the Al(NH2) insertion step at the H3Si–SiH3 bond was studied in MP2 (PySCF, basis: jun-cc-pV(Q+d)Z), where its singlet–triplet separation of the inserting reagent equals 229.58 kJ/mol.

the SiFCl insertion step at the H3Si–GeH3 bond was studied in ωB97M-V (Psi4, def2-TZVPD, basis: jun-cc-pV(T+d)Z), where its singlet–triplet separation of the inserting reagent equals 288.73 kJ/mol.

the SiH2 insertion step at the H3Si–SiH3 bond was studied in CCSD(T) (PySCF, basis: jul-cc-pV(5+d)Z), where its singlet–triplet separation of the inserting reagent equals 86.40 kJ/mol.